First-principles data

(101) face of α-cristobalite (SiO₂) bearing 4.9 single silanols (≡Si–OH) per square nanometre, reaction Mg-O-H* + TiCl4 → Mg-O-TiCl3* + HCl (next cycle's ligand exchange; following O-H* + MgCp2 → O-Mg(C5H5)* + CpH and then O-Mg(C5H5)* + H2O → O-Mg(OH)* + CpH; the grafted Mg is bonded to two O and one OH of the surface), in-plane supercell area of 1.63 nm² by r2SCAN+rVV10 (remark: the reference surface relaxed to a lower form; the starting fragment isn't quite the equation's; so low a frequency is only rough) → imaginary wavenumber of the transition state (lower limit) 118 cm-1